Relaxed structures from a DFT study of these cases:
- N on O's site with added F near the interface of amorphous HfO2 on amorphous In2O3
- N on O's site near the interface of amorphous HfO2 on amorphous In2O3

They can include metastable forms and reference structures, such as a clean host or a free molecule. Learned potentials proposed many of the starting structures, and made any amorphous part.

A periodic cell (FHf40In52NO157, charge +1, net moment 1 μB), relaxed in r2SCAN:
251
Lattice="11 0 0 0 11 0 0 0 26.2338" pbc="T T T"
O 10.887 9.496 0.009
Hf 7.722 8.145 0.22
Hf 5.557 5.499 0.325
O 9.531 7.165 0.28
O 5.845 9.476 0.252
O 10.992 4.582 0.397
O 3.875 6.474 0.528
In 9.841 0.235 0.642
O 1.067 0.842 0.563
In 1.796 5.713 0.597
O 7.734 0.874 0.749
O 2.719 3.693 0.991
O 2.795 9.684 1.115
In 5.727 0.352 1.386
In 0.76 2.921 1.404
In 4.324 8.308 1.425
O 3.779 1.281 1.585
O 6.488 7.207 1.651
O 8.653 9.346 1.678
O 9.902 2.001 1.881
In 10.702 8.334 1.904
In 7.922 2.865 2.04
O 5.561 4.619 2.098
O 1.492 7.269 2.088
In 2.116 0.161 2.442
O 6.087 2.029 2.639
In 4.172 3.079 2.692
O 0.992 4.773 2.887
O 8.232 4.714 3.051
O 0.172 10.21 3.051
O 5.599 10.157 3.208
O 1.367 1.967 3.282
In 7.46 9.161 3.334
O 4.234 7.495 3.397
In 6.473 5.936 3.453
In 10.132 5.357 3.618
In 2.338 6.446 3.789
O 10.008 7.481 3.764
In 10.286 1.435 3.9
O 8.238 1.967 4.083
O 3.479 4.512 4.174
O 7.132 7.565 4.516
O 2.645 10.554 4.485
In 6.311 0.942 4.556
O 4.32 1.987 4.639
In 1.55 3.619 4.653
O 10.407 3.428 4.754
In 4.191 9.043 4.839
In 0.748 9.581 5.016
O 7.831 10.408 4.956
O 2.197 8.051 5.282
O 6.378 4.988 5.407
In 8.265 3.573 5.476
O 1.233 5.597 5.557
O 10.69 0.471 5.682
O 9.185 5.489 5.663
In 8.917 7.519 5.681
In 4.763 3.695 5.813
In 3.16 0.867 6.111
O 6.663 2.367 6.214
O 5.057 10.672 6.155
O 1.809 2.567 6.43
O 10.317 8.91 6.472
O 4.57 7.885 6.619
In 8.952 10.586 6.647
In 10.712 4.935 6.999
In 2.574 6.732 6.991
In 5.973 6.313 7.118
O 4.13 5.177 7.231
O 7.51 7.877 7.203
O 9.587 3.098 7.403
In 0.301 1.593 7.515
O 4.174 2.311 7.471
O 1.861 10.896 7.582
In 5.696 9.317 7.814
In 5.966 1.349 7.874
O 1.52 5.024 8.122
O 7.374 10.754 8.101
O 10.012 6.484 8.266
O 10.085 0.113 8.377
In 2.934 3.614 8.522
In 0.287 9.263 8.541
O 7.205 5.165 8.605
O 1.642 7.709 8.582
O 4.716 10.899 9.037
In 8.2 7.157 9.105
O 5.851 7.669 9.107
O 1.477 2.163 9.336
In 8.629 3.498 9.3
In 2.644 0.33 9.56
O 6.596 2.392 9.588
In 0.633 6.069 9.681
O 9.466 8.856 9.696
O 10.38 4.37 9.936
In 8.616 10.831 9.977
O 3.97 4.206 10.19
In 5.963 4.481 10.197
O 1.222 10.041 10.376
O 9.297 1.834 10.605
In 5.597 0.826 10.873
In 0.347 2.925 11.034
In 5.545 7.983 11.102
O 6.696 10.038 11.055
O 3.618 1.192 11.234
O 7.759 7.319 11.223
O 7.78 4.33 11.282
O 3.341 7.377 11.296
O 0.26 7.137 11.397
O 1.569 4.761 11.52
In 1.79 8.587 11.732
O 5.61 5.897 11.763
In 9.521 8.265 11.836
In 3.548 5.378 12.001
O 9.119 10.36 12.035
In 8.315 2.685 12.401
O 6.686 1.399 12.526
O 0.995 1.667 12.688
In 7.529 5.848 12.819
O 10.217 3.675 12.855
In 0.116 5.536 12.924
In 3.096 2.125 12.999
F 2.592 10.081 13.012
O 4.41 3.672 13.143
N 4.943 8.579 13.069
In 10.683 0.033 13.167
In 7.373 10.551 13.238
O 0.118 8.983 13.256
O 9.376 6.772 13.429
O 5.567 9.521 13.796
O 9.251 1.554 13.961
O 7.239 3.786 14.207
O 3.888 6.009 14.239
O 1.559 3.964 14.252
Hf 0.129 2.653 14.586
O 6.445 6.388 14.599
O 3.685 1.067 14.68
O 0.734 6.463 14.696
O 8.701 9.291 14.71
Hf 5.297 4.394 14.827
In 2.281 10.541 15.039
O 0.484 0.557 15.067
Hf 4.715 7.899 15.074
Hf 10.455 8.082 15.098
O 6.966 0.446 15.187
Hf 2.33 5.478 15.525
Hf 7.97 2.3 15.57
O 9.724 3.656 15.636
O 1.297 8.797 15.619
O 3.585 3.885 15.969
O 3.894 9.676 16.048
Hf 5.016 0.67 16.198
O 5.923 2.639 16.225
O 6.255 8.452 16.162
O 9.299 6.524 16.265
O 3.345 7.115 16.441
Hf 7.288 6.844 16.55
Hf 8.145 10.139 16.517
O 9.164 0.915 16.573
O 0.923 2.41 16.592
O 5.785 5.378 16.723
O 10.139 9.465 16.895
Hf 9.469 4.727 17.305
Hf 0.082 0.765 17.415
O 1.665 5.026 17.38
Hf 2.259 8.509 17.406
O 8.076 3.253 17.453
O 6.297 10.755 17.501
O 3.725 1.17 17.629
Hf 2.586 3.113 17.668
O 7.995 8.376 17.822
O 1.609 10.452 17.752
Hf 6.284 3.998 18.018
O 0.657 7.485 18.117
O 7.729 5.617 18.276
O 4.431 3.462 18.546
O 10.617 4.436 18.841
Hf 9.951 8.623 18.822
O 8.52 10.423 18.805
O 10.109 1.568 19.048
O 1.525 1.654 18.959
Hf 6.616 9.671 19.128
O 3.164 9.043 19.187
Hf 2.968 0.149 19.367
Hf 1.23 5.817 19.394
O 5.885 7.826 19.351
O 2.163 3.886 19.639
O 3.163 6.287 19.564
O 9.101 7.202 19.938
O 4.992 10.667 19.928
O 6.17 4.469 20.087
Hf 0.275 2.914 20.156
O 10.549 9.909 20.235
Hf 7.184 6.405 20.252
Hf 8.968 0.602 20.439
Hf 4.135 3.656 20.528
Hf 4.061 7.678 20.507
O 7.231 1.791 20.593
O 0.548 7.415 20.648
O 3.722 1.687 20.754
O 7.233 10.225 21.048
O 0.331 4.902 21.197
O 1.969 10.743 21.205
O 8.47 5.12 21.301
O 9.613 2.474 21.355
Hf 5.658 0.758 21.546
O 5.505 6.664 21.513
Hf 0.887 9.091 21.734
Hf 7.481 3.478 21.841
Hf 9.939 6.52 21.853
O 1.128 2.452 22
O 3.232 4.706 21.976
O 7.826 7.577 22.008
O 2.823 8.054 22.044
O 5.402 2.837 22.153
O 9.357 0.106 22.379
O 10.043 8.515 22.638
O 4.279 10.92 22.73
Hf 2.497 1.048 22.83
Hf 8.075 9.547 22.888
Hf 1.353 4.431 23.033
O 6.487 4.779 23.19
O 0.678 6.448 23.215
Hf 10.256 1.766 23.301
Hf 6.515 6.798 23.401
O 6.806 0.314 23.498
O 8.238 2.769 23.522
Hf 4.468 4.389 23.617
O 6.182 8.828 23.635
O 0.839 0.576 23.827
O 3.018 2.813 23.814
O 1.185 9.024 23.819
O 9.232 6.274 23.905
O 10.783 3.637 24.006
O 4.595 6.425 23.987
Hf 2.65 7.301 24.017
O 2.532 5.22 24.505
Hf 5.048 10.294 24.54
Hf 10.493 7.865 24.694
O 8.597 9.002 24.8
O 3.159 0.424 24.869
O 3.546 8.908 24.917
O 9.375 1.097 25.023
Hf 7.452 1.76 25.108
In 9.41 4.725 25.314
O 6.912 6.546 25.435
O 4.997 3.882 25.514
O 5.503 1.126 25.573
O 1.296 7.367 25.609
Hf 1.797 10.085 25.559
In 3.554 2.245 25.877
O 7.857 3.579 26.182

A periodic cell (FHf40In52NO157, charge +1, net moment 1 μB), relaxed in r2SCAN:
251
Lattice="11 0 0 0 11 0 0 0 26.2338" pbc="T T T"
O 10.893 9.503 0.014
Hf 7.709 8.165 0.231
O 5.836 9.507 0.25
Hf 5.452 5.559 0.273
O 9.519 7.2 0.322
O 10.94 4.593 0.422
O 1.056 0.862 0.541
In 9.821 0.231 0.645
O 3.786 6.537 0.569
O 7.722 0.871 0.744
In 1.725 5.747 0.743
O 2.689 3.718 0.982
O 2.795 9.729 1.107
In 0.741 2.904 1.343
In 5.709 0.388 1.372
In 4.309 8.354 1.481
O 3.766 1.322 1.576
O 6.414 7.302 1.678
O 8.637 9.377 1.69
O 9.88 2.013 1.865
In 10.676 8.389 1.926
In 7.908 2.9 2.015
O 5.527 4.681 2.053
O 1.485 7.383 2.162
In 2.107 0.195 2.432
O 6.075 2.076 2.62
In 4.161 3.132 2.666
O 0.996 4.875 2.868
O 8.201 4.762 3.015
O 0.155 10.268 3.057
O 5.56 10.211 3.205
O 1.349 2.017 3.25
In 7.399 9.191 3.318
In 6.44 5.97 3.435
O 4.197 7.563 3.472
In 10.099 5.394 3.578
O 9.989 7.514 3.771
In 10.267 1.489 3.884
In 2.314 6.537 3.863
O 8.22 2.034 4.083
O 3.477 4.562 4.16
In 6.294 0.995 4.543
O 7.099 7.597 4.513
O 2.634 10.597 4.472
O 4.311 2.039 4.627
In 1.547 3.675 4.608
O 10.405 3.494 4.72
In 4.181 9.101 4.915
O 7.802 10.452 4.93
In 0.738 9.661 5.027
O 6.368 5.03 5.406
O 2.176 8.132 5.409
In 8.239 3.627 5.48
O 1.261 5.647 5.576
O 10.643 0.52 5.664
O 9.177 5.534 5.65
In 8.896 7.563 5.654
In 4.742 3.747 5.807
In 3.136 0.935 6.084
O 6.64 2.404 6.219
O 5.029 10.722 6.187
O 1.777 2.626 6.39
O 10.304 8.959 6.475
In 8.898 10.631 6.634
O 4.56 7.937 6.714
In 10.722 4.973 6.956
In 2.586 6.8 7.082
O 4.131 5.228 7.228
In 5.988 6.348 7.15
O 7.528 7.908 7.201
O 9.576 3.153 7.379
In 0.263 1.652 7.474
O 4.134 2.36 7.482
O 1.818 10.959 7.528
In 5.928 1.375 7.868
In 5.683 9.342 7.921
O 1.527 5.123 8.13
O 7.334 10.777 8.103
O 10.02 0.185 8.348
O 10.048 6.509 8.261
In 2.944 3.703 8.547
In 0.255 9.357 8.472
O 7.253 5.181 8.598
O 1.692 7.801 8.797
In 8.231 7.192 9.103
O 4.66 10.953 9.054
O 5.934 7.672 9.174
O 1.428 2.272 9.282
In 8.619 3.456 9.3
In 2.63 0.504 9.498
O 6.579 2.413 9.585
In 0.537 6.006 9.717
O 9.521 8.884 9.705
O 10.368 4.317 9.95
In 8.581 10.81 10.006
O 4.023 4.406 10.131
In 6.025 4.536 10.209
O 1.2 10.196 10.252
O 9.287 1.794 10.625
In 5.534 0.887 10.89
O 6.63 10.052 10.935
In 2.011 8.477 11.014
O 3.576 1.515 11.129
In 0.322 2.879 11.07
O 7.906 7.29 11.232
In 5.756 8.007 11.245
O 7.824 4.262 11.289
O 0.405 7.174 11.413
O 3.675 7.447 11.402
O 1.638 4.765 11.522
O 5.751 5.895 11.829
In 9.644 8.264 11.876
In 3.652 5.41 12.009
O 9.011 10.302 12.088
In 8.288 2.601 12.421
F 3.832 10.216 12.382
O 6.676 1.265 12.549
O 0.965 1.592 12.698
In 7.658 5.791 12.839
N 2.582 9.728 12.791
O 10.251 3.667 12.864
In 3.033 2.284 13.02
In 0.231 5.511 12.972
O 4.499 3.7 13.119
In 10.564 0.002 13.248
In 7.183 10.309 13.231
O 5.783 8.723 13.296
O 9.483 6.709 13.427
O 0.041 9.003 13.393
O 9.282 1.558 13.987
O 7.291 3.691 14.185
O 1.638 3.915 14.217
O 3.954 6.035 14.196
O 3.624 1.105 14.615
Hf 0.158 2.631 14.598
O 6.541 6.244 14.634
Hf 5.385 4.344 14.829
O 0.777 6.411 14.781
O 8.652 9.159 14.776
In 2.288 10.454 14.84
Hf 4.855 7.896 14.889
O 6.952 0.349 15.142
O 0.51 0.534 15.109
Hf 10.475 8.054 15.132
Hf 7.988 2.223 15.578
O 9.734 3.607 15.647
Hf 2.43 5.503 15.551
O 1.321 8.802 15.678
O 4.088 9.716 15.652
O 3.629 3.868 15.955
Hf 4.987 0.631 16.118
O 6.253 8.385 16.128
O 5.946 2.597 16.183
O 9.29 6.452 16.29
O 3.393 7.171 16.387
Hf 8.125 10.073 16.513
O 9.168 0.843 16.566
O 0.935 2.41 16.599
Hf 7.291 6.781 16.574
O 5.792 5.316 16.756
O 10.139 9.42 16.916
Hf 9.47 4.669 17.314
Hf 0.124 0.707 17.379
O 1.753 5.023 17.394
Hf 2.222 8.419 17.441
O 8.081 3.188 17.462
O 6.257 10.694 17.465
O 3.71 1.087 17.576
Hf 2.611 3.082 17.646
O 7.973 8.329 17.835
O 1.606 10.369 17.817
Hf 6.299 3.936 18.037
O 0.636 7.426 18.141
O 7.736 5.556 18.305
O 4.457 3.352 18.555
O 10.658 4.386 18.823
Hf 9.925 8.596 18.835
O 8.494 10.386 18.807
O 1.555 1.618 18.937
O 10.139 1.499 19.032
Hf 6.59 9.651 19.12
O 3.225 8.997 19.172
Hf 2.978 0.104 19.356
Hf 1.24 5.769 19.417
O 5.889 7.798 19.393
O 2.182 3.844 19.636
O 3.166 6.265 19.572
O 9.109 7.153 19.947
O 4.998 10.677 19.919
Hf 0.294 2.859 20.136
O 6.159 4.442 20.099
Hf 7.181 6.375 20.267
O 10.519 9.862 20.263
Hf 8.974 0.565 20.428
Hf 4.137 3.605 20.53
Hf 4.063 7.639 20.542
O 7.236 1.763 20.587
O 0.563 7.38 20.676
O 3.701 1.648 20.792
O 7.222 10.194 21.051
O 0.337 4.864 21.193
O 1.971 10.686 21.195
O 9.628 2.434 21.335
O 8.472 5.088 21.319
Hf 5.668 0.727 21.554
O 5.506 6.629 21.562
Hf 7.484 3.445 21.839
Hf 0.884 9.053 21.759
Hf 9.939 6.492 21.864
O 1.13 2.412 21.992
O 3.245 4.683 21.962
O 7.831 7.552 22.011
O 2.823 8.001 22.087
O 5.412 2.803 22.157
O 9.35 0.079 22.377
O 10.038 8.485 22.659
O 4.285 10.87 22.722
Hf 2.518 1.017 22.806
Hf 8.071 9.521 22.886
Hf 1.361 4.401 23.027
O 6.5 4.743 23.209
O 0.639 6.397 23.244
Hf 10.27 1.725 23.285
Hf 6.563 6.758 23.435
O 6.806 0.285 23.494
O 8.262 2.74 23.511
Hf 4.471 4.375 23.61
O 6.189 8.79 23.657
O 0.853 0.521 23.803
O 3.019 2.792 23.797
O 9.178 6.257 23.921
O 1.176 8.968 23.85
O 10.803 3.591 24.015
O 4.645 6.39 24.102
Hf 2.648 7.265 24.072
O 2.555 5.196 24.463
Hf 5.049 10.27 24.547
Hf 10.478 7.839 24.723
O 8.591 8.994 24.81
O 3.166 0.422 24.855
O 3.535 8.9 24.931
O 9.383 1.063 25.011
Hf 7.457 1.731 25.094
In 9.403 4.67 25.277
O 4.971 3.885 25.523
O 6.922 6.536 25.487
Hf 1.792 10.099 25.54
O 5.498 1.132 25.552
O 1.265 7.303 25.639
In 3.542 2.253 25.862
O 7.871 3.532 26.153

A periodic cell (FHf40In52NO157, charge +2), relaxed in r2SCAN:
251
Lattice="11 0 0 0 11 0 0 0 26.2338" pbc="T T T"
O 10.878 9.495 0.005
Hf 7.717 8.141 0.227
Hf 5.601 5.463 0.331
O 9.527 7.158 0.274
O 5.834 9.464 0.262
O 10.993 4.58 0.405
O 3.907 6.432 0.515
O 1.062 0.834 0.567
In 1.812 5.697 0.564
In 9.832 0.232 0.651
O 7.726 0.88 0.757
O 2.722 3.682 0.988
O 2.791 9.675 1.11
In 5.726 0.333 1.404
In 0.762 2.913 1.403
In 4.306 8.279 1.39
O 3.783 1.272 1.592
O 6.524 7.168 1.649
O 8.66 9.349 1.675
O 9.903 1.999 1.891
In 10.719 8.318 1.892
In 7.919 2.852 2.05
O 5.589 4.587 2.105
O 1.512 7.248 2.066
In 2.123 0.152 2.441
O 6.097 2.004 2.662
In 4.189 3.06 2.696
O 0.999 4.754 2.889
O 0.19 10.188 3.045
O 8.234 4.678 3.103
O 5.626 10.148 3.238
O 1.372 1.953 3.282
In 7.487 9.148 3.341
O 4.258 7.472 3.37
In 6.468 5.929 3.461
In 10.143 5.345 3.614
In 2.361 6.425 3.766
O 10.017 7.469 3.752
In 10.301 1.434 3.907
O 8.254 1.94 4.099
O 3.504 4.492 4.166
O 7.142 7.554 4.523
O 2.677 10.535 4.476
In 6.337 0.916 4.576
In 1.577 3.604 4.642
O 4.343 1.964 4.652
O 10.429 3.423 4.787
In 4.225 9.021 4.816
In 0.777 9.561 4.998
O 7.856 10.373 4.984
O 2.224 8.033 5.263
O 6.386 4.968 5.414
In 8.258 3.575 5.451
O 1.263 5.588 5.541
O 10.721 0.454 5.676
O 9.189 5.485 5.663
In 8.936 7.514 5.673
In 4.783 3.659 5.819
In 3.194 0.842 6.101
O 6.684 2.348 6.24
O 5.098 10.653 6.174
O 1.854 2.551 6.417
O 10.358 8.889 6.47
O 4.598 7.855 6.588
In 8.994 10.568 6.654
In 10.736 4.904 6.951
In 2.6 6.707 6.962
In 5.978 6.279 7.127
O 4.135 5.142 7.211
O 7.531 7.859 7.211
O 9.622 3.078 7.415
In 0.332 1.594 7.487
O 4.193 2.263 7.512
O 1.895 10.865 7.561
In 5.737 9.268 7.795
In 5.996 1.313 7.901
O 1.519 4.992 8.102
O 10.066 6.488 8.216
O 7.432 10.728 8.157
O 10.162 0.085 8.363
In 2.958 3.61 8.51
In 0.354 9.225 8.51
O 7.227 5.119 8.607
O 1.735 7.683 8.604
In 8.253 7.097 9.067
O 5.821 7.581 9.069
O 4.77 10.818 9.051
O 1.492 2.164 9.316
In 8.638 3.49 9.277
In 2.68 0.322 9.499
O 6.609 2.332 9.633
In 0.649 6.064 9.645
O 9.508 8.835 9.676
In 8.733 10.831 9.95
O 10.348 4.421 9.974
O 3.981 4.378 10.125
In 5.98 4.418 10.213
O 1.274 10.02 10.351
O 9.347 1.822 10.569
In 5.611 0.653 10.905
In 0.349 2.947 10.988
O 3.649 1.203 11.138
In 5.66 7.898 11.08
O 7.829 7.209 11.177
O 6.614 9.799 11.177
O 7.767 4.285 11.291
O 0.361 7.163 11.369
O 1.619 4.797 11.466
O 5.64 5.892 11.814
O 3.579 7.6 11.823
In 9.551 8.231 11.774
In 1.826 8.643 11.78
In 3.572 5.393 12.009
O 9.108 10.351 12.037
In 8.322 2.619 12.346
O 6.744 1.267 12.502
O 0.958 1.739 12.643
O 10.188 3.689 12.823
In 3.053 2.006 12.919
In 0.156 5.509 12.869
In 7.561 5.8 12.873
O 4.33 3.604 13.036
O 4.603 9.971 12.967
F 2.142 10.383 13.044
In 10.754 0.031 13.113
O 0.041 8.952 13.219
In 7.406 10.438 13.332
O 9.428 6.746 13.401
N 5.405 9.423 13.697
O 9.244 1.582 13.955
O 7.184 3.873 14.155
O 1.502 4.013 14.224
O 4.005 5.908 14.308
O 6.616 6.973 14.469
Hf 0.094 2.676 14.578
O 0.846 6.515 14.574
O 3.702 1.119 14.67
Hf 5.161 4.153 14.793
O 8.69 9.23 14.914
O 0.447 0.602 15.027
Hf 10.473 7.995 15.005
Hf 4.731 7.796 15.138
O 7.018 0.487 15.21
In 2.247 10.633 15.184
Hf 7.976 2.378 15.53
Hf 2.311 5.452 15.52
O 9.694 3.731 15.609
O 1.196 8.849 15.64
O 3.515 3.803 15.946
O 3.992 9.731 15.854
Hf 5.027 0.676 16.203
O 5.906 2.644 16.176
O 9.418 6.563 16.258
O 5.903 5.362 16.406
Hf 7.344 6.97 16.443
O 3.203 7.15 16.383
O 9.204 1.108 16.591
O 0.917 2.438 16.571
O 5.827 8.167 16.648
Hf 8.265 10.322 16.619
O 10.251 9.815 17.151
Hf 9.443 4.775 17.3
O 8.024 3.317 17.431
O 1.645 5.039 17.366
Hf 2.173 8.511 17.414
Hf 0.09 0.784 17.467
O 6.314 10.737 17.456
O 3.784 1.232 17.645
O 1.786 10.542 17.592
Hf 2.548 3.1 17.687
O 8.064 8.473 17.705
Hf 6.252 4.12 17.918
O 0.603 7.51 18.122
O 7.67 5.721 18.175
O 4.397 3.619 18.484
O 10.588 4.455 18.832
Hf 9.955 8.669 18.876
O 8.448 10.482 18.865
O 1.511 1.638 18.959
O 10.097 1.582 19.087
Hf 6.584 9.68 19.118
O 3.119 9.052 19.176
Hf 2.987 0.16 19.361
Hf 1.203 5.822 19.399
O 5.894 7.853 19.417
O 3.132 6.307 19.547
O 2.133 3.89 19.633
O 9.034 7.248 19.93
O 4.984 10.681 19.906
O 6.182 4.499 20.023
Hf 0.25 2.933 20.173
Hf 7.156 6.414 20.256
O 10.554 9.96 20.259
Hf 8.933 0.642 20.481
Hf 4.145 3.701 20.495
Hf 4.045 7.685 20.504
O 7.218 1.82 20.62
O 0.497 7.449 20.622
O 3.751 1.724 20.691
O 7.191 10.243 21.067
O 0.314 4.922 21.185
O 1.982 10.761 21.197
O 8.466 5.136 21.291
O 9.596 2.509 21.383
Hf 5.643 0.784 21.539
O 5.464 6.637 21.509
Hf 0.884 9.111 21.741
Hf 7.478 3.505 21.859
Hf 9.911 6.546 21.858
O 1.119 2.466 21.995
O 3.215 4.706 21.956
O 7.798 7.58 22.025
O 2.803 8.073 22.027
O 5.389 2.881 22.133
O 9.329 0.128 22.405
O 10.025 8.536 22.633
O 4.268 10.955 22.728
Hf 2.476 1.064 22.838
Hf 8.047 9.562 22.897
Hf 1.342 4.447 23.026
O 6.481 4.801 23.195
O 0.687 6.473 23.182
Hf 10.239 1.786 23.326
Hf 6.468 6.82 23.401
O 6.79 0.339 23.516
O 8.223 2.791 23.543
Hf 4.455 4.396 23.603
O 6.154 8.85 23.629
O 0.822 0.59 23.828
O 3.013 2.821 23.809
O 1.175 9.042 23.816
O 9.258 6.28 23.906
O 10.778 3.658 24.007
O 4.557 6.438 23.958
Hf 2.631 7.311 24.006
O 2.514 5.225 24.502
Hf 5.031 10.313 24.541
Hf 10.481 7.881 24.691
O 8.581 9.007 24.802
O 3.144 0.433 24.869
O 3.535 8.915 24.913
O 9.365 1.127 25.046
Hf 7.434 1.776 25.123
In 9.406 4.744 25.333
O 6.9 6.558 25.417
O 5.002 3.875 25.493
O 5.492 1.124 25.595
O 1.287 7.37 25.601
Hf 1.788 10.091 25.566
In 3.557 2.247 25.878
O 7.83 3.613 26.203

A periodic cell (FHf40In52NO157, charge +2), relaxed in r2SCAN:
251
Lattice="11 0 0 0 11 0 0 0 26.2338" pbc="T T T"
O 10.883 9.482 0.005
Hf 7.724 8.133 0.215
Hf 5.565 5.481 0.329
O 9.529 7.16 0.287
O 5.841 9.473 0.255
O 10.998 4.564 0.392
In 1.826 5.671 0.526
O 3.884 6.458 0.541
In 9.83 0.221 0.64
O 1.06 0.821 0.567
O 7.729 0.872 0.746
O 2.715 3.67 0.991
O 2.759 9.625 1.14
In 5.73 0.346 1.387
In 0.753 2.889 1.379
In 4.349 8.299 1.427
O 3.775 1.26 1.586
O 6.479 7.205 1.65
O 8.646 9.348 1.672
O 9.891 1.99 1.884
In 10.689 8.332 1.897
In 7.914 2.872 2.037
O 5.566 4.606 2.106
O 1.455 7.185 2.078
In 2.112 0.149 2.444
O 6.088 2.018 2.641
In 4.172 3.066 2.69
O 0.976 4.792 2.89
O 8.227 4.733 3.025
O 0.181 10.189 3.044
O 5.591 10.159 3.219
O 1.359 1.975 3.27
In 7.458 9.177 3.334
O 4.227 7.51 3.412
In 6.471 5.942 3.455
In 10.11 5.373 3.611
In 2.361 6.452 3.808
O 10.014 7.494 3.766
In 10.272 1.453 3.906
O 8.231 2.009 4.098
O 3.472 4.516 4.16
O 7.132 7.577 4.511
O 2.641 10.562 4.491
In 6.303 0.954 4.566
O 4.314 2.002 4.643
In 1.555 3.622 4.644
O 10.416 3.45 4.753
In 4.198 9.06 4.862
O 7.838 10.436 4.943
In 0.741 9.589 5.017
O 2.197 8.062 5.298
O 6.373 5.007 5.415
In 8.242 3.596 5.498
O 1.248 5.605 5.55
O 10.671 0.473 5.674
O 9.179 5.503 5.651
In 8.91 7.532 5.681
In 4.754 3.714 5.817
In 3.153 0.88 6.115
O 6.645 2.384 6.221
O 5.048 10.693 6.182
O 1.792 2.569 6.414
O 10.319 8.914 6.483
O 4.562 7.916 6.662
In 8.931 10.584 6.657
In 10.72 4.935 6.963
In 2.573 6.756 7.014
In 5.969 6.338 7.138
O 4.126 5.203 7.222
O 7.511 7.896 7.205
O 9.579 3.119 7.403
In 0.28 1.607 7.502
O 4.154 2.337 7.481
O 1.839 10.915 7.584
In 5.951 1.367 7.88
In 5.669 9.335 7.89
O 1.514 5.038 8.108
O 7.353 10.768 8.106
O 10.005 6.458 8.263
O 10.062 0.132 8.377
In 2.939 3.65 8.545
In 0.306 9.305 8.528
O 7.23 5.182 8.602
O 1.649 7.719 8.641
In 8.204 7.183 9.103
O 4.674 10.957 9.059
O 5.881 7.684 9.167
O 1.443 2.21 9.318
In 8.634 3.498 9.314
In 2.632 0.417 9.556
O 6.579 2.424 9.594
In 0.6 6.05 9.667
O 9.502 8.866 9.703
O 10.384 4.359 9.98
In 8.59 10.819 9.995
O 3.996 4.353 10.15
In 5.996 4.537 10.201
O 1.244 10.09 10.351
O 9.282 1.816 10.618
In 5.549 0.909 10.879
O 6.627 10.068 10.951
In 0.332 2.884 11.063
O 3.573 1.454 11.189
O 7.831 7.305 11.225
In 5.664 8.043 11.222
O 7.796 4.291 11.297
O 0.314 7.127 11.396
O 1.632 4.759 11.536
O 3.542 7.515 11.474
In 1.806 8.57 11.624
O 5.686 5.932 11.789
In 9.565 8.268 11.843
In 3.614 5.435 12.001
O 9.012 10.323 12.079
In 8.277 2.621 12.412
O 6.66 1.298 12.559
F 3.81 10.389 12.602
O 0.96 1.598 12.713
In 7.6 5.824 12.823
O 10.237 3.664 12.86
In 0.172 5.511 12.927
In 3.023 2.302 13.057
O 4.484 3.727 13.125
N 2.695 9.81 13.155
In 7.172 10.341 13.213
O 5.735 8.774 13.271
O 0.112 8.984 13.263
In 10.553 10.996 13.269
O 9.437 6.753 13.43
O 9.262 1.579 13.985
O 7.278 3.733 14.183
O 1.634 3.912 14.227
O 3.94 6.069 14.198
Hf 0.136 2.648 14.597
O 6.509 6.285 14.616
O 3.616 1.206 14.725
O 0.762 6.418 14.719
O 8.739 9.259 14.718
Hf 5.37 4.382 14.825
Hf 4.838 7.949 14.876
O 6.951 0.377 15.142
O 0.426 0.558 15.124
Hf 10.46 8.044 15.092
In 2.27 10.616 15.155
Hf 2.412 5.513 15.526
Hf 7.987 2.267 15.572
O 9.73 3.646 15.641
O 1.301 8.785 15.61
O 4.121 9.761 15.725
O 3.625 3.906 15.958
O 6.316 8.456 16.038
Hf 5.033 0.682 16.15
O 5.955 2.64 16.197
O 9.282 6.5 16.264
O 3.382 7.2 16.378
Hf 8.138 10.103 16.498
O 9.145 0.885 16.582
O 0.928 2.413 16.603
Hf 7.28 6.821 16.558
O 5.789 5.362 16.749
O 10.158 9.453 16.911
Hf 9.468 4.71 17.311
Hf 0.085 0.737 17.4
O 1.731 5.043 17.374
Hf 2.198 8.423 17.408
O 8.087 3.233 17.457
O 6.292 10.736 17.489
O 3.757 1.146 17.621
Hf 2.608 3.107 17.642
O 1.702 10.45 17.595
O 7.976 8.364 17.806
Hf 6.3 3.98 18.031
O 0.616 7.435 18.112
O 7.74 5.597 18.293
O 4.447 3.436 18.542
O 10.647 4.412 18.822
Hf 9.925 8.611 18.826
O 8.521 10.396 18.811
O 1.529 1.604 18.944
O 10.108 1.551 19.036
O 3.124 9.033 19.149
Hf 6.614 9.658 19.118
Hf 2.988 0.133 19.339
O 5.884 7.806 19.319
Hf 1.236 5.785 19.404
O 3.157 6.297 19.547
O 2.173 3.854 19.624
O 9.08 7.202 19.95
O 4.98 10.605 19.948
Hf 0.283 2.882 20.142
O 6.166 4.456 20.099
O 10.581 9.901 20.202
Hf 7.174 6.393 20.261
Hf 8.963 0.596 20.432
Hf 4.141 3.627 20.523
Hf 4.062 7.691 20.481
O 7.226 1.777 20.587
O 0.543 7.392 20.64
O 3.745 1.658 20.731
O 7.234 10.211 21.046
O 0.335 4.875 21.192
O 1.982 10.727 21.198
O 9.618 2.458 21.348
O 8.474 5.103 21.296
Hf 5.66 0.734 21.547
O 5.493 6.679 21.503
Hf 0.892 9.078 21.718
Hf 7.48 3.466 21.837
Hf 9.939 6.503 21.85
O 1.135 2.429 21.989
O 3.234 4.685 21.97
O 7.822 7.555 22.022
O 2.822 8.05 22.026
O 5.402 2.817 22.159
O 9.363 0.086 22.364
O 10.043 8.5 22.627
O 4.279 10.913 22.738
Hf 2.491 1.024 22.827
Hf 8.076 9.532 22.883
Hf 1.358 4.407 23.024
O 6.481 4.776 23.175
O 0.694 6.432 23.201
Hf 10.256 1.746 23.295
Hf 6.49 6.796 23.4
O 6.809 0.305 23.495
O 8.244 2.766 23.522
Hf 4.47 4.368 23.611
O 6.18 8.823 23.638
O 0.837 0.559 23.828
O 3.016 2.795 23.811
O 1.184 9.012 23.809
O 9.258 6.256 23.911
O 10.794 3.614 24.004
O 4.577 6.41 23.972
Hf 2.646 7.292 23.994
O 2.523 5.204 24.513
Hf 5.044 10.285 24.542
Hf 10.49 7.854 24.687
O 8.599 8.987 24.796
O 3.153 0.402 24.882
O 3.543 8.891 24.916
O 9.372 1.082 25.018
Hf 7.449 1.748 25.101
In 9.412 4.696 25.302
O 6.905 6.538 25.43
O 4.993 3.872 25.513
O 5.5 1.118 25.571
O 1.299 7.362 25.605
Hf 1.795 10.057 25.557
In 3.557 2.227 25.871
O 7.85 3.574 26.178
